Computed values

When Ag6Zn7 (I4/mmm) is calculated with PBEsol, the enthalpy of formation is -0.1 eV/atom.
When Mg3NiO4 (Pm-3m) is calculated with r2SCAN, the κ-weighted median phonon MFP (r2SCAN, BTE, 300 K) is 204.9 nm, the proportion of heat-carrying phonon scattering due to four-phonon interactions in an r2SCAN BTE calculation at 300 K is 6.2 % and the ratio of polycrystalline to single-crystal lattice thermal conductivity for 50 nm grains at 300 K in r2SCAN is 35.3 %.
We ran PBEsol on calcium ferrite-type magnesium aluminum oxide (Pnma, no. 62) and found that its mean linear thermal expansion coefficient at 300 K (full QHA, PBEsol) is 9.7 10⁻⁶/K and its degree of cancellation of the positive part of the thermal expansion by negative-γ phonon modes at 300 K with the PBEsol functional is 0.00 %. In the lab, MgAl2O4 (cubic, Fd-3m) shows a linear thermal expansion coefficient of 7.6 10⁻⁶/K (298 K).
When the (115) surface plane of titanium aluminum germanide Ti2AlGe3 (Amm2, no. 38) is calculated with r²SCAN+rVV10, the E_surf is 1.6 J m-2.
We ran G0W0 from r²SCAN on intermetallic Sc2OsSn (P4/mmm, no. 123) and found that its excited-electron lifetime at 2 eV from one-shot GW is 10.8 fs, its G0W0 electron inelastic mean free path at 2 eV is 3.1 nm, its G0W0 electron inelastic mean free path at 5 eV is 0.6 nm, its τ_h at 2 eV (G₀W₀) is 11.6 fs and its hole λ_inel (2 eV, G₀W₀) is 4.3 nm.
We ran r²SCAN+rVV10 on CdInSbTe (Pca21) (temperature: 300) and found that its maximum directional lattice thermal conductivity at 300 K from the Boltzmann transport equation with r2SCAN is 3.94 W/m-K, its average LTC at 300 K excluding isotope scattering, from r2SCAN Boltzmann transport calculations is 3.62 W/m-K, its proportion of heat-carrying phonon scattering due to four-phonon interactions in an r2SCAN BTE calculation at 300 K is 22.0 %, its κ-weighted median phonon MFP (r2SCAN, BTE, 300 K) is 134.7 nm, its r2SCAN-BTE κ_l ∥ a at 300 K is 3.44 W/m-K and its κ_lat,b (300 K, BTE, r2SCAN) is 3.43 W/m-K.
We ran r2SCAN on Zr6CuBi2 (P-62m) and found that its second-highest principal plasma energy divided by the highest is 0.41, its solar absorptance of a flat surface is 48 %, its luminous transmittance in daylight (200 nm film) is 0.00 %, its LSPR quality factor −ε′/ε″ (λ = 555 nm) is 0.00, its reflectance (555 nm) is 51 % and its difference in reflectivity between polarization directions at a wavelength of 555 nm is 2 points.
When intermetallic Tb2Rh4In3 (Cmce, no. 64) is calculated with phonons alone in r²SCAN, at 300 K, the r2SCAN electron mean free path at 300 K is 4.3 nm.
When intermetallic Ti6InBi (Pm-3, no. 200) is calculated with r2SCAN, the density is 6.78 g/cm³, the energy relative to competing phases is -1 meV per atom, the energy of cohesion is 4.29 eV/atom and the electronic density of states at the Fermi level N(E_F) is 0.69 per eV per atom.
When Zn2PN3 (Cmc21) is calculated with Slack's formula on r²SCAN's elastic constants, the Slack-model lattice thermal conductivity κ_L at 300 K is 17.3 W/m-K.
We ran r2SCAN on intermetallic NdMgCu4 (F-43m, no. 216) and found that its enthalpy of formation is -0.2 eV/atom.
We ran G0W0 from r²SCAN on the calcium titanium oxide Ca2Ti3O8 (C2/m, no. 12) and found that its offset of the lowest direct bandgap above the fundamental bandgap in one-shot GW before excitonic corrections is 0.18 eV.
We ran r2SCAN on the (11-20) surface plane of C14 MgCo2 and found that its E_surf is 1.7 J m-2.
We ran r2SCAN on Sc4GeTe3 (I4/mmm, no. 139) and found that its G is 41 GPa and its Young's modulus of elasticity is 103 GPa.
We ran r²SCAN, from the Fermi surface on intermetallic Pd4Au3 (Immm, no. 71) and found that its mean plasma energy ħω_p is 5.37 eV.
We ran r2SCAN on the (120) surface plane of CdGaSbS (Pmn2_1, no. 31) and found that its E_surf is 0.4 J m-2.
When K3TiS3 (C2/m) is calculated with r²SCAN+rVV10, the average volume per atom is 28 Å³ per atom.
We ran a fit to the RPA's screening (on r²SCAN's bands) on Ca2NdTaO6 (Pc) and found that its inverse screening length μ is 1.41 Å⁻¹.
We ran r2SCAN on intermetallic Os2AuBe3 (P4/mmm, no. 123) and found that its G is 82 GPa and its Young's modulus of elasticity is 217 GPa.
We ran HSE06 on cadmium cobaltite spinel and found that its calculated E_g is 3.7 eV.
When CaYO(BO3) (Pnma) (temperature: 300) is calculated with Boltzmann equation in PET-MAD, on a structure that the potential relaxed and DFT didn't, the direction-averaged lattice thermal conductivity at 300 K from the phonon BTE with a machine-learning interatomic potential is 4.24 W/m-K, the κ_ph at 300 K along the most thermally conductive direction, from the BTE using a machine learning potential (MLP) is 6.63 W/m-K, the Boltzmann-transport lattice thermal conductivity κ_l along the poorest-conducting direction at 300 K from a machine-learned force field is 2.91 W/m-K, the κ_ph anisotropy ratio (max/min, 300 K, MLFF + BTE) is 2.28, the mean lattice contribution to the thermal conductivity at 300 K with all elements monoisotopic (Boltzmann equation, machine-learnt potential) is 4.30 W/m-K and the average phonon linewidth-to-frequency ratio at 300 K from the Boltzmann transport equation with a machine-learned interatomic potential is 2.02 %.
When spinel cadmium gallate is calculated with r2SCAN, the G is 59 GPa and the Young's modulus of elasticity is 159 GPa.
We ran r2SCAN on the (10-11) surface plane of indium hafnium nitride InHf3N2 (P6_3/mmc, no. 194) and found that its E_surf is 1.8 J m-2.
We ran HSE06 on Ag3Mg2SbO6 (R-3c, no. 167) and found that its calculated minimum direct energy gap is 2.36 eV.
We ran r2SCAN on intermetallic Sr2ZnAl7 (P4mm, no. 99) and found that its G is 42 GPa and its Young's modulus of elasticity is 103 GPa.
We ran r2SCAN on YAG (yttrium aluminum garnet) and found that its r2SCAN-BTE κ_l ∥ a at 300 K is 9.63 W/m-K, its κ_lat,b (300 K, BTE, r2SCAN) is 9.63 W/m-K, its lattice contribution to the c-axis thermal conductivity at 300 K from Boltzmann transport theory at the r2SCAN level is 9.63 W/m-K, its κ-weighted median phonon MFP (r2SCAN, BTE, 300 K) is 177.6 nm, its average LTC at 300 K excluding isotope scattering, from r2SCAN Boltzmann transport calculations is 9.69 W/m-K and its proportion of heat-carrying phonon scattering due to four-phonon interactions in an r2SCAN BTE calculation at 300 K is 2.0 %. In experiments on Y3Al5O12 (Ia-3d), the thermal conductivity is 10 W/(m K) (YAG) and the thermal conductivity is 10.3 W/(m K) (garnet, single crystal, 300 K).
We ran PBE0 on sodium orthostannate (P-1, no. 2) and found that its calculated E_g is 4.5 eV.
When the bismuth magnesium oxide BiMg2O4 (C2/m, no. 12) is calculated with r2SCAN, the density is 5.95 g/cm³, the energy relative to competing phases is 139 meV per atom and the energy of cohesion is 4.46 eV/atom.
We ran r²SCAN+rVV10 on the (023) surface plane of palladium telluride Pd5Te (C2/m, no. 12) and found that its vacuum work function is 5.0 eV.
When rock-salt yttrium bismuthide (Fm-3m, no. 225) is calculated with r2SCAN, the density is 7.83 g/cm³, the energy relative to competing phases is -277 meV per atom, the energy of cohesion is 4.33 eV/atom and the electronic density of states at the Fermi level N(E_F) is 0.11 per eV per atom.
We ran r²SCAN+rVV10 on wurtzite-derived Mg2SbN3 and found that its maximum directional lattice thermal conductivity at 300 K from the Boltzmann transport equation with r2SCAN is 48.75 W/m-K.
We ran r²SCAN+rVV10 on the titanium niobium carbide Ti5NbC5 (Cm, no. 8) and found that its average volume per atom is 11 Å³ per atom.